DFT results

| Formula | Space group | System | Theory | Remark | Result |
|---|---|---|---|---|---|
| CoMo2B2(100) slab | Immm, #71 | 11.0 Å film | r2SCAN | - | electronic density of states near the Fermi level (within about 0.2 eV) 0.671 states/eV per atom |
| Al2InP2Sb | I-4m2, #119 | - | PBEsol | - | formation enthalpy -0.25 eV/atom |
| Au2PdMg8(001) slab | Immm, #71 | 6.2 Å film | LDA | - | computed VBM–CBM gap 0.00 eV |
| Pd4Sn | Fdd2 | neutral Pd-on-Sn antisite, 30-atom cell | PBEsol | - | electronic density of states near the Fermi level (within about 0.4 eV) 0.830 states/eV per atom |
| Pt3Au2 | - | (0001) film, about 12 Å thick ({111} on the underlying cubic axes), with Cu for the outermost Pt | PBEsol | - | electronic density of states near the Fermi level (within about 0.2 eV) 0.366 states/eV per atom |
| MnYSi | Pnma, #62 | neutral vacancy on the Y sublattice (V_Y), 24-atom cell | r2SCAN | - | electronic density of states near the Fermi level (within about 0.4 eV) 0.555 states/eV per atom; spin polarization P close to the Fermi level 4.73 %; net spin magnetic moment per cell 0.789 Bohr magnetons; highest spin magnetic moment among all atomic sites 3.916 Bohr magnetons |
| Ni2CoRu(11-20) slab | R-3m, #166 | 6.3 Å film | PBEsol | - | electronic density of states near the Fermi level (within about 0.2 eV) 1.460 states/eV per atom; spin polarization P close to the Fermi level -40.16 %; highest spin magnetic moment among all atomic sites 1.909 Bohr magnetons |
| PdSi2P3 | Imm2, #44 | neutral Si interstitial (Si_i), 30-atom cell | HSE06 | doubtful: the average over energy may be far from the value at the Fermi level itself, and can even change the other way | electronic density of states near the Fermi level (within about 0.4 eV) 0.110 states/eV per atom |
| BiTaTi2 | - | (110)-cut slab, about 12 Å thick, with Sb for the outermost Bi | PBEsol | - | work function Φ 4.29 eV |
| RbCuCl3 (rubidium copper trichloride) | C2/c, #15 | - | LDA | - | highest spin magnetic moment among all atomic sites 0.466 Bohr magnetons |
| Sn6Cu5Au(11-20) slab | P-31m, #162 | 3.6 Å film | BLYP | doubtful | electronic density of states near the Fermi level (within about 0.2 eV) 0.463 states/eV per atom |
| HgAsP | P3m1, #156 | Sb-on-P substitution (Sb_P), 1 in 9 | rVV10 | - | electronic density of states near the Fermi level (within about 0.4 eV) 0.086 states/eV per atom |
| TiPt4S4Se6 | P3m1 | - | HSE06+D3(BJ) | - | electronic density of states near the Fermi level (within about 0.4 eV) 0.100 states/eV per atom |
| Nb2NiS6 | C2/m, #12 | neutral S interstitial (S_i), 27-atom cell, from the pure elements | vdW-DF-cx | doubtful: it includes the strain energy of another functional's geometry | defect formation enthalpy ΔH_f 0.67 eV |
| NiPdCo2(11-20) slab | P-6m2, #187 | 3.8 Å film | vdW-DF2 | doubtful: it includes the strain energy of another functional's geometry | surface energy 1.49 J/m2 |
| perovskite KVF3 | Pm-3m | neutral V vacancy, 40-atom cell, from the pure elements | TM | not the ground state; doubtful: it includes the strain energy of another functional's geometry | defect formation enthalpy ΔH_f -0.52 eV |
| Ni3Cu | Imm2 | (100) surface, 3.7 Å film | PBEsol | - | work function Φ 4.58 eV |
| VAgCs2S4(010) slab | Fddd, #70 | 17.4 Å film | N12 | - | electron affinity (EA) 3.48 eV |
| Sn3InRh4La2 | P-4m2, #115 | neutral In antisite on the Sn site (In_Sn) (4-fold site), 30-atom cell | SG4 | - | electronic density of states near the Fermi level (within about 0.4 eV) 0.747 states/eV per atom |
| NaCl-type scandium monoselenide | - | Mo-on-Sc substitution (Mo_Sc), 1 in 16 | r2SCAN | doubtful | substitutional energy 3.73 eV |
| CrTi3Cu2S8 | R-3m, #166 | - | r2SCAN | not the ground state; doubtful | spin polarization P close to the Fermi level -24.45 % |
| AgRbO2(100) slab | C2/c, #15 | 13.1 Å film | r2SCAN | - | surface energy 0.46 J/m2 |
| 2H-tungsten ditelluride | - | As-on-W substitution (As_W), 1 in 8 | r²SCAN+rVV10 | - | cell parameter a 3.590 Å; lattice parameter c 14.19 Å; average nearest-neighbor distance at the 6-coordinate dopant site 2.745 Å; relative change in mean atomic volume 2.685 % |
| ZrS2I2 | - | Te substituting for S (site 2 of 2) in a sheet, 1 in 12 | r2SCAN | - | ionization energy 6.13 eV |